Crystal, Space group, System, Method, Result
TaMoCo4, F-43m, -, SevenNet-l3i5 (machine-learned potential), shear modulus (Hill average) 94.14 GPa; Young's modulus (Hill average) 248.0 GPa; elastic constant C11 324.5 GPa; elastic constant C12 176.9 GPa; elastic constant C44 110.8 GPa; Poisson's ratio (Hill average) 0.317
SrZnCdF6, P312, "ε_biax = +2% in the (0001) plane, all other strains zero", mBEEF, "energy relative to the unstrained cell 6.303 meV/atom; mean in-plane stress, positive in tension 3.148 GPa"